r2SCAN+rVV10 predicts that interstitial H in La2Pd7Au3 (R3m) has a binding energy (BE) of one additional H atom of 0.29 eV, a partial atomic volume of a single added H atom of 5.1 Å³ and a H-induced change in net cell magnetic moment (one atom added) of 0.00 μB.